Simulation summary

HSE06 on r²SCAN geometries predicts that an In atom (bonded to 5 O; 3.53 Å from the defect) at an O vacancy (charge +2; the missing O was bonded to 3 In and 1 Ga; nearest metals In at 2.2 Å, Ga at 2.3 Å, In at 2.3 Å, In at 2.8 Å and Ga at 3.1 Å) in amorphous In-Ga-O with In:Ga = 3:1 (remark: such values missed their lab check, which had only other elements; a learned potential made the glass) has a ¹¹⁵In quadrupolar coupling constant C_Q of -360 MHz.

LAK on r²SCAN geometries predicts that an In atom (bonded to 5 O; 3.19 Å from the defect) at interstitial H (charge +1; as a hydroxyl; nearest metals Ga at 2.4 Å, Ga at 2.5 Å, In at 2.5 Å, In at 2.6 Å and Ga at 3.1 Å) in amorphous In-Ga-O with In:Ga = 1:1 (remark: such values missed their lab check, which had only other elements; a learned potential made the glass) has a ¹¹⁵In quadrupolar coupling constant C_Q of -393 MHz.

LAK on r²SCAN geometries gives an In atom (bonded to 6 O; 3.69 Å from the defect) at an O vacancy holding one H (charge +1; as H on metal; the missing O was bonded to 3 In and 1 Ga; nearest metals In at 1.9 Å, In at 2.2 Å, In at 2.6 Å, Ga at 2.7 Å and In at 3.8 Å) in amorphous In-Ga-Zn-O (In:Ga:Zn = 3:2:1) (remark: such values missed their lab check, which had only other elements; a learned potential made the glass) a ¹¹⁵In quadrupolar coupling constant C_Q of 138 MHz.

r²SCAN with semicore states gives an In atom (bonded to 6 O at 2.10 to 2.38 Å) in low-density amorphous InGaZnO₄ (5.53 g/cm³) (non-defective cell, melt-quench realization 1) (remark: such values missed their lab check, which had only other elements; a learned potential made the glass) a ¹¹⁵In quadrupolar coupling constant C_Q of -178 MHz.

HSE06 on r²SCAN geometries predicts that an In atom (bonded to 6 O; 2.57 Å from the defect) at interstitial H (charge -1; as a hydroxyl; nearest metals In at 2.4 Å, Zn at 2.5 Å, In at 2.6 Å, Zn at 2.6 Å and Ga at 3.5 Å) in amorphous In-Ga-Zn-O (In:Ga:Zn = 1:1:4) (remark: such values missed their lab check, which had only other elements; a learned potential made the glass; it may ionize in a larger cell; metals trap two of the electrons, and in HSE06 such forms are almost never as stable as charge +1) has a ¹¹⁵In quadrupolar coupling constant C_Q of 265 MHz.

LAK on r²SCAN geometries gives an In atom (bonded to 6 O; 3.59 Å from the defect) at an O vacancy (charge 0; the missing O was bonded to 1 In and 3 Zn; nearest metals In at 1.5 Å, Zn at 1.8 Å, Zn at 1.9 Å, Zn at 2.6 Å and Zn at 3.0 Å) in amorphous In-Ga-Zn-O (In:Ga:Zn = 5:1:6) (remark: such values missed their lab check, which had only other elements; a learned potential made the glass) a ¹¹⁵In quadrupolar coupling constant C_Q of 238 MHz.

HSE06 on r²SCAN geometries gives an In atom (bonded to 6 O at 2.15 to 2.30 Å) in amorphous In-Ga-Zn oxide (In:Ga:Zn = 3:1:2) (defect-free, quenched sample 3) (remark: such values missed their lab check, which had only other elements; a learned potential made the glass) a ¹¹⁵In quadrupolar coupling constant C_Q of 158 MHz.

LAK on r²SCAN geometries gives an In atom (bonded to 6 O; to 5 O without the defect; 3.55 Å from the defect) at interstitial H (charge -1; as a hydroxyl; nearest metals In at 2.6 Å, Zn at 2.6 Å, In at 2.7 Å, In at 2.8 Å and Zn at 2.9 Å) in amorphous In-Ga-Zn-O (In:Ga:Zn = 10:1:1) (remark: such values missed their lab check, which had only other elements; a learned potential made the glass; it may ionize in a larger cell; metals trap two of the electrons, and in HSE06 such forms are almost never as stable as charge +1; the sign means little, as η is near 1) a ¹¹⁵In quadrupolar coupling constant C_Q of 236 MHz.

DFT-r2SCAN gives an In atom (bonded to 5 O at 2.05 to 2.19 Å) in amorphous In-Ga-Zn oxide (In:Ga:Zn = 3:1:1) (defect-free, quenched sample 4) (remark: such values missed their lab check, which had only other elements; a learned potential made the glass) a ¹¹⁵In quadrupolar coupling constant C_Q of 328 MHz and an electric field gradient asymmetry parameter of 0.56.

DFT-r2SCAN gives an In atom (with a share of the trapped electrons; neighbours O at 2.15, 2.20 and 2.36 Å; nearest metal Ga at 2.71 Å; 1.49 Å from the defect) at an O vacancy (charge 0; the missing O was bonded to 1 In and 2 Ga; nearest metals In at 1.5 Å, Ga at 1.7 Å, Ga at 2.8 Å, Zn at 3.2 Å and Zn at 3.3 Å) in amorphous In-Ga-Zn-O (In:Ga:Zn = 2:1:1) (remark: such values missed their lab check, which had only other elements; a learned potential made the glass) a ¹¹⁵In quadrupolar coupling constant C_Q of -405 MHz and an electric field gradient asymmetry parameter of 0.39.

DFT-r2SCAN gives an In atom (bonded to 5 O; 3.50 Å from the defect) at interstitial H (charge -1; as H on metal; nearest metals In at 1.8 Å, Zn at 1.9 Å, In at 2.5 Å, In at 2.8 Å and Zn at 2.8 Å) in amorphous In-Zn-O with In:Zn = 1:1 (remark: such values missed their lab check, which had only other elements; a learned potential made the glass; usually not the lowest form at this charge) a ¹¹⁵In quadrupolar coupling constant C_Q of -272 MHz and an electric field gradient asymmetry parameter of 0.88.

HSE06 on r²SCAN geometries predicts that an In atom (bonded to 5 O; 3.62 Å from the defect) at an O vacancy holding one H (charge +1; as H on metal; the missing O was bonded to 1 In and 2 Ga; nearest metals Ga at 1.8 Å, In at 2.3 Å, Ga at 2.7 Å, In at 3.6 Å and In at 3.6 Å) in amorphous In-Ga-Zn oxide (In:Ga:Zn = 4:1:1) (remark: such values missed their lab check, which had only other elements; a learned potential made the glass; the sign means little, as η is near 1) has a ¹¹⁵In quadrupolar coupling constant C_Q of 351 MHz.

DFT-r2SCAN predicts that an In atom (bonded to 5 O at 2.07 to 2.22 Å) in amorphous In-Ga-Zn oxide (In:Ga:Zn = 1:1:2) (defect-free, quenched sample 3) (remark: such values missed their lab check, which had only other elements; a learned potential made the glass) has a ¹¹⁵In quadrupolar coupling constant C_Q of -165 MHz and an electric field gradient asymmetry parameter of 0.46.

HSE06 on r²SCAN geometries predicts that an In atom (bonded to 5 O; 2.73 Å from the defect) at interstitial H (charge -1; as a hydroxyl; nearest metals In at 2.6 Å, Zn at 2.7 Å, In at 2.7 Å, In at 2.7 Å and Zn at 2.8 Å) in amorphous In-Zn-O with In:Zn = 2:1 (remark: such values missed their lab check, which had only other elements; a learned potential made the glass; it may ionize in a larger cell; metals trap two of the electrons, and in HSE06 such forms are almost never as stable as charge +1) has a ¹¹⁵In quadrupolar coupling constant C_Q of -232 MHz.

LAK on r²SCAN geometries predicts that an In atom (bonded to 6 O; 3.68 Å from the defect) at interstitial H (charge -1; as a hydroxyl; nearest metals Ga at 2.4 Å, Ga at 2.4 Å, Ga at 2.5 Å, In at 2.7 Å and In at 2.9 Å) in amorphous In-Ga-Zn-O (In:Ga:Zn = 1:4:1) (remark: such values missed their lab check, which had only other elements; a learned potential made the glass; metals trap two of the electrons, and in HSE06 such forms are almost never as stable as charge +1; includes a lasting rearrangement of the glass) has a ¹¹⁵In quadrupolar coupling constant C_Q of -80 MHz.

r²SCAN with semicore states gives an In atom (bonded to 4 O at 1.97 to 2.14 Å) in amorphous In-Ga-Zn-O (In:Ga:Zn = 4:2:3) (non-defective cell, melt-quench realization 5) (remark: such values missed their lab check, which had only other elements; a learned potential made the glass) a ¹¹⁵In quadrupolar coupling constant C_Q of -367 MHz.

HSE06 on r²SCAN geometries predicts that an In atom (bonded to 6 O; 3.81 Å from the defect) at interstitial H (charge -1; as H on metal; nearest metals Zn at 1.7 Å, In at 2.0 Å, Zn at 3.0 Å, In at 3.0 Å and Zn at 3.5 Å) in amorphous In-Ga-Zn oxide (In:Ga:Zn = 2:1:3) (remark: such values missed their lab check, which had only other elements; a learned potential made the glass; usually not the lowest form at this charge) has a ¹¹⁵In quadrupolar coupling constant C_Q of 229 MHz.

r²SCAN with semicore states predicts that an In atom (bonded to 6 O at 2.14 to 2.44 Å) in amorphous In-Ga oxide (In:Ga = 2:1) (defect-free, quenched sample 2) (remark: such values missed their lab check, which had only other elements; a learned potential made the glass; the sign means little, as η is near 1) has a ¹¹⁵In quadrupolar coupling constant C_Q of 219 MHz.

LAK on r²SCAN geometries predicts that an In atom (bonded to 5 O; 3.69 Å from the defect) (the higher in coupling of 2 such) at an O vacancy holding one H (charge -1; as H on metal; the missing O was bonded to 1 In and 3 Zn; nearest metals Zn at 1.5 Å, Zn at 1.7 Å, Zn at 1.8 Å, Zn at 2.6 Å and Zn at 2.9 Å) in amorphous In-Zn-O with In:Zn = 1:3 (remark: such values missed their lab check, which had only other elements; a learned potential made the glass; metals trap two of the electrons, and in HSE06 such forms are almost never as stable as charge +1) has a ¹¹⁵In quadrupolar coupling constant C_Q of 273 MHz.

LAK on r²SCAN geometries gives an In atom (bonded to 5 O; to 6 O without the defect; 2.33 Å from the defect) at an O vacancy (charge 0; the missing O was bonded to 2 In and 1 Ga; nearest metals In at 2.2 Å, In at 2.3 Å, Ga at 2.9 Å, In at 3.0 Å and Zn at 3.4 Å) in amorphous In-Ga-Zn-O (In:Ga:Zn = 2:3:1) (remark: such values missed their lab check, which had only other elements; a learned potential made the glass; it may ionize in a larger cell; the sign means little, as η is near 1) a ¹¹⁵In quadrupolar coupling constant C_Q of 356 MHz.

DFT-r2SCAN predicts that an In atom (bonded to 5 O; 3.45 Å from the defect) at interstitial H (charge -1; as H on metal; nearest metals Zn at 1.6 Å, Zn at 1.8 Å, Zn at 2.3 Å, Zn at 3.1 Å and In at 3.3 Å) in amorphous In-Zn oxide (In:Zn = 1:2) (remark: such values missed their lab check, which had only other elements; a learned potential made the glass; usually not the lowest form at this charge; includes a lasting rearrangement of the glass) has a ¹¹⁵In quadrupolar coupling constant C_Q of 256 MHz and an electric field gradient asymmetry parameter of 0.36.

DFT-r2SCAN gives an In atom (bonded to 6 O; 3.89 Å from the defect) at interstitial H (charge -1; as a hydroxyl; nearest metals In at 2.7 Å, In at 2.8 Å, In at 2.9 Å, In at 3.0 Å and In at 3.1 Å) in In₂O₃ (amorphous) (remark: such values missed their lab check, which had only other elements; a learned potential made the glass; it may ionize in a larger cell; metals trap two of the electrons, and in HSE06 such forms are almost never as stable as charge +1) a ¹¹⁵In quadrupolar coupling constant C_Q of -86 MHz and an electric field gradient asymmetry parameter of 0.65.

LAK on r²SCAN geometries gives an In atom (bonded to 4 O at 2.02 to 2.12 Å) in amorphous In-Ga-Zn oxide (In:Ga:Zn = 2:1:2) (defect-free, quenched sample 2) (remark: such values missed their lab check, which had only other elements; a learned potential made the glass; the sign means little, as η is near 1) a ¹¹⁵In quadrupolar coupling constant C_Q of -204 MHz.

LAK on r²SCAN geometries gives an In atom (with a share of the trapped electrons; neighbours O at 2.11, 2.16, 2.25, 2.34 and 2.62 Å; nearest metal In at 2.98 Å; 2.4 Å from the defect) at an O vacancy (charge 0; the missing O was bonded to 4 In; nearest metals In at 2.0 Å, In at 2.1 Å, In at 2.3 Å, In at 2.4 Å and In at 3.5 Å) in amorphous In-Zn-O with In:Zn = 5:1 (remark: such values missed their lab check, which had only other elements; a learned potential made the glass; it may ionize in a larger cell) a ¹¹⁵In quadrupolar coupling constant C_Q of 298 MHz and an electric field gradient asymmetry parameter of 0.43.